Compound  System  Functional  Mean length of the O-Mo bonds to the surface [Å]  Mean length of the C-Mo bonds to the surface [Å]  Mean length of the F-Mo bonds to the surface [Å]  Mean Bader charge of a molecule's largest adsorbed fragment [e]  Change in the cell's dipole moment from the uninhibited surface (positive if its positive end points outward) [e Å]
bare Mo(110)  full inhibitor layer of hexafluoroacetylacetone (enol) (bound by Hhfac → C5HO2F6* + ½ H2), 1.54 nm² cell, 2.6 molecules per nm²  r²SCAN+rVV10  2.14  2.35  2.43  -1.80  -0.35